Calculated properties

a-InZnO (In:Zn = 1:3), Zn atom (bonded to 4 O; 3.31 Å from the defect) at an O vacancy holding one H (charge -1; as H on metal; the missing O was bonded to 3 In and 1 Zn; nearest metals In at 1.7 Å, Zn at 2.0 Å, Zn at 2.2 Å, Zn at 2.7 Å and Zn at 3.0 Å) by r2SCAN meta-GGA (remark: such values missed their lab check; a learned potential made the glass; it may ionize in a larger cell; metals trap two of the electrons, and in HSE06 such forms are almost never as stable as charge +1) → quadrupole coupling C_Q of ⁶⁷Zn 15.9 MHz, field-gradient asymmetry η 0.77
a-InZnO (In:Zn = 1:2), Zn atom (bonded to 4 O; 2.44 Å from the defect) at interstitial H (charge +1; as a hydroxyl; nearest metals Zn at 2.4 Å, Zn at 2.6 Å, Zn at 2.6 Å, Zn at 2.6 Å and Zn at 2.7 Å) by LAK on r2SCAN geometries (remark: such values missed their lab check; a learned potential made the glass; the structure isn't a minimum in HSE06) → quadrupole coupling C_Q of ⁶⁷Zn 26.2 MHz
amorphous InGaZnO4 generated with a cooling rate of 3 K/ps, Zn atom (bonded to 4 O at 1.91 to 2.03 Å), defect-free quenched configuration #4 by r2SCAN meta-GGA (remark: such values missed their lab check; a learned potential made the glass) → quadrupole coupling C_Q of ⁶⁷Zn -22.9 MHz, field-gradient asymmetry η 0.10
a-InZnO (In:Zn = 1:1), Zn atom (bonded to 3 O; to 4 O without the defect; 1.59 Å from the defect) at an O vacancy (charge 0; the missing O was bonded to 2 In and 2 Zn; nearest metals Zn at 1.6 Å, In at 2.0 Å, Zn at 2.1 Å, In at 2.3 Å and Zn at 3.4 Å) by HSE06 on r2SCAN geometries (remark: such values missed their lab check; a learned potential made the glass; it may ionize in a larger cell) → quadrupole coupling C_Q of ⁶⁷Zn 20.5 MHz
amorphous In-Ga-Zn oxide (In:Ga:Zn = 1:1:2), Zn atom (bonded to 4 O and 1 H; to 4 O without the defect; 1.68 Å from the defect) at interstitial H (charge -1; as H on metal; nearest metals Zn at 1.7 Å, Zn at 1.7 Å, Ga at 2.5 Å, Zn at 3.0 Å and Ga at 3.2 Å) by LAK on r2SCAN geometries (remark: such values missed their lab check; a learned potential made the glass; usually not the lowest form at this charge) → quadrupole coupling C_Q of ⁶⁷Zn 23.7 MHz
amorphous In-Ga-Zn-O (In:Ga:Zn = 1:3:2), Zn atom (bonded to 4 O at 1.90 to 2.06 Å), defect-free quenched configuration #5 by r2SCAN with semicore states (remark: such values missed their lab check; a learned potential made the glass) → quadrupole coupling C_Q of ⁶⁷Zn -25.4 MHz
amorphous In-Ga-Zn-O (In:Ga:Zn = 1:3:6), Zn atom (neighbours O at 1.95, 1.96 and 1.97 Å; H at 1.64 Å; nearest metal Zn at 2.77 Å; 1.64 Å from the defect) at interstitial H (charge -1; as H on metal; nearest metals Zn at 1.6 Å, Zn at 1.7 Å, Ga at 2.3 Å, Zn at 2.9 Å and Zn at 3.0 Å) by HSE06 on r2SCAN geometries (remark: such values missed their lab check; a learned potential made the glass; usually not the lowest form at this charge) → quadrupole coupling C_Q of ⁶⁷Zn 19.3 MHz, field-gradient asymmetry η 0.37
amorphous In-Ga-Zn-O (In:Ga:Zn = 2:1:2), Zn atom (bonded to 3 O and 1 H; to 4 O without the defect; 1.99 Å from the defect) at an O vacancy holding one H (charge -1; as H on metal; the missing O was bonded to 2 In and 2 Zn; nearest metals Zn at 2.0 Å, In at 2.1 Å, In at 2.3 Å, Zn at 2.4 Å and Ga at 2.7 Å) by r2SCAN meta-GGA (remark: such values missed their lab check; a learned potential made the glass; it may ionize in a larger cell; metals trap two of the electrons, and in HSE06 such forms are almost never as stable as charge +1) → quadrupole coupling C_Q of ⁶⁷Zn 20.2 MHz, field-gradient asymmetry η 0.71
amorphous In-Ga-Zn-O (In:Ga:Zn = 4:1:1), Zn atom (bonded to 4 O; 2.71 Å from the defect) at interstitial H (charge +1; as a hydroxyl; nearest metals In at 2.4 Å, In at 2.6 Å, In at 2.7 Å, Zn at 2.7 Å and In at 3.1 Å) by HSE06 on r2SCAN geometries (remark: such values missed their lab check; a learned potential made the glass) → quadrupole coupling C_Q of ⁶⁷Zn -15.7 MHz
a-GaZnO (Ga:Zn = 1:5), Zn atom (bonded to 4 O at 1.93 to 2.05 Å) (the lower in coupling of 2 such), defect-free quenched configuration #2 by r2SCAN with semicore states (remark: such values missed their lab check; a learned potential made the glass) → quadrupole coupling C_Q of ⁶⁷Zn 21.7 MHz
amorphous In-Ga-Zn-O (In:Ga:Zn = 2:1:1), Zn atom (bonded to 4 O at 1.90 to 2.00 Å), defect-free quenched configuration #1 by r2SCAN meta-GGA (remark: such values missed their lab check; a learned potential made the glass) → quadrupole coupling C_Q of ⁶⁷Zn 13.7 MHz, field-gradient asymmetry η 0.64
a-GaZnO (Ga:Zn = 1:1), Zn atom (bonded to 4 O; 3.24 Å from the defect) at an O vacancy holding one H (charge -1; as H on metal; the missing O was bonded to 1 Ga and 3 Zn; nearest metals Ga at 1.5 Å, Zn at 1.7 Å, Zn at 1.8 Å, Zn at 2.0 Å and Ga at 3.3 Å) by r2SCAN meta-GGA (remark: such values missed their lab check; a learned potential made the glass; metals trap two of the electrons, and in HSE06 such forms are almost never as stable as charge +1) → quadrupole coupling C_Q of ⁶⁷Zn -31.3 MHz, field-gradient asymmetry η 0.79
amorphous In-Ga-Zn-O (In:Ga:Zn = 2:1:3), Zn atom (bonded to 4 O at 1.92 to 2.13 Å) (the higher in coupling of 2 such), defect-free quenched configuration #2 by LAK on r2SCAN geometries (remark: such values missed their lab check; a learned potential made the glass) → quadrupole coupling C_Q of ⁶⁷Zn 22.6 MHz
amorphous In-Ga-Zn oxide (In:Ga:Zn = 3:2:1), Zn atom (bonded to 5 O at 1.93 to 2.18 Å), defect-free, quenched sample 2 by HSE06 on r2SCAN geometries (remark: such values missed their lab check; a learned potential made the glass) → quadrupole coupling C_Q of ⁶⁷Zn 25.8 MHz
amorphous In-Ga-Zn-O (In:Ga:Zn = 1:4:1), Zn atom (bonded to 4 O at 1.94 to 2.08 Å), defect-free quenched configuration #2 by LAK on r2SCAN geometries (remark: such values missed their lab check; a learned potential made the glass) → quadrupole coupling C_Q of ⁶⁷Zn 18.2 MHz
amorphous In-Ga-Zn oxide (In:Ga:Zn = 1:2:1), Zn atom (bonded to 4 O at 1.93 to 2.00 Å), defect-free, quenched sample 4 by LAK on r2SCAN geometries (remark: such values missed their lab check; a learned potential made the glass) → quadrupole coupling C_Q of ⁶⁷Zn 28.2 MHz